crystal & space group & system & method & remark & formation energy [eV/atom] & experiment \\
\hline
NbMo$_{2}$SSe$_{5}$ & Cm, No. 8 & - & HSE06+D3(BJ) & doubtful: it includes the strain energy of another functional's geometry & -0.85 & - \\
Zr$_{3}$Ir & Pm$\bar{3}$n, No. 223 & - & DFT (PBEsol) & - & -0.47 & - \\
Sr$_{3}$Al$_{2}$As$_{4}$ & C2/c, No. 15 & - & DFT (PBEsol) & - & -0.96 & - \\
Ti3Cr3Si2 & R32 & - & DFT-LDA & doubtful: it includes the strain energy of another functional's geometry & -0.41 & - \\
CsNaPH & P3m1 & - & optB86b-vdW & doubtful: it includes the strain energy of another functional's geometry & -0.38 & - \\
Sr$_{3}$AsSb & Pmmn, No. 59 & - & r2SCAN meta-GGA & - & -1.30 & - \\
In$_{6}$Ga$_{4}$As$_{3}$P$_{3}$Sb$_{4}$ & C222, No. 21 & - & r2SCAN meta-GGA & - & -0.29 & - \\
Hf$_{3}$NbC$_{2}$Si$_{2}$ & P3m1, No. 156 & - & TM & doubtful: it includes the strain energy of another functional's geometry & -0.85 & - \\
Al2S3 & C2/m & - & HSE06 hybrid DFT & - & -1.17 & Al2S3 (P61): formation enthalpy = -172.9 kcal/mol (298 K, combustion microbomb calorimetry) \\
Cd$_{2}$SnPbP$_{4}$ & I$\bar{4}$, No. 82 & - & PBEsol+D3 & - & -0.02 & - \\
Au$_{3}$Ag$_{8}$ & C2/m, No. 12 & - & DFT (PBEsol) & - & -0.05 & - \\
HfZr3Se8 & R-3m & - & rev-vdW-DF2 & - & -1.35 & - \\
zinc orthogermanate & I$\bar{4}$2d, No. 122 & - & HSE06 hybrid DFT & - & -1.69 & - \\
TaWMoSi$_{6}$ & I4mm, No. 107 & - & r²SCAN+SOC & doubtful: it includes the strain energy of another functional's geometry & -0.37 & - \\
Mn$_{2}$Ga$_{2}$Si & P$\bar{3}$m1, No. 164 & - & rMS-RPBEl & doubtful: it includes the strain energy of another functional's geometry & -0.17 & - \\
NaLi2MoO3F3 & R3 & - & HSE06 hybrid DFT & - & -2.56 & - \\
CoPdP & P4/nmm, No. 129 & - & r2SCAN meta-GGA & - & -0.56 & - \\
CsCl-type YbIr & - & - & PET-OMat-S (machine-learned potential) & - & -0.92 & - \\
Zn7S4Se3 & R3m & - & r²SCAN+D3(BJ) & - & -0.93 & - \\
K$_{2}$HOCl & P2$_{1}$/m, No. 11 & - & DFT (PBEsol) & - & -1.62 & - \\
Y$_{2}$Ag & P$\bar{6}$2m, No. 189 & - & DFT-LDA & doubtful: it includes the strain energy of another functional's geometry & -0.14 & - \\
TaW$_{2}$Mo$_{2}$ & R$\bar{3}$m, No. 166 & - & DFT-LDA & doubtful: it includes the strain energy of another functional's geometry & -0.06 & - \\
BaMn$_{2}$Al$_{9}$ & P6/mmm, No. 191 & - & DFT (PBEsol) & - & -0.23 & - \\
Sc$_{3}$CuZn$_{2}$CdSi$_{2}$ & Amm2, No. 38 & - & WC & doubtful: it includes the strain energy of another functional's geometry & -0.58 & - \\
MgVO3 & Cmcm & - & r2SCAN meta-GGA & - & -2.81 & - \\
AgHS & Aem2 & sheet, 1 layer & rVV10 & - & -0.09 & - \\
Y3MnAl3SiGe & P-6 & - & SevenNet-0 (machine-learned potential) & - & -0.65 & - \\
Zr$_{6}$IrCu$_{5}$ & Cmmm, No. 65 & - & r²SCAN+SOC & doubtful: it includes the strain energy of another functional's geometry & -0.28 & - \\
WMo$_{2}$O$_{8}$ & P$\bar{3}$m1, No. 164 & 2D sheet, 1L & DFT-LDA & - & -2.14 & - \\
Ge5Si3C2 & Imm2 & - & DFT-LDA & doubtful: it includes the strain energy of another functional's geometry & 0.40 & - \\
YI3 & R-3 & - & rev-vdW-DF2 & - & -1.76 & formation enthalpy = -1.553 eV/atom (298 K) \\
PdSn & Pnma, No. 62 & - & HSE06 hybrid DFT & doubtful: it includes the strain energy of another functional's geometry & -0.67 & - \\